First-principles data

When MgPb7SSe7 [P3m1] is calculated with EV93 (remark: doubtful), the effective mass of electrons is 0.34 m₀.
We ran PBEsol on LuInO<sub>2</sub>F<sub>2</sub> [Pc] and found that its effective mass of electrons is 0.35 m₀.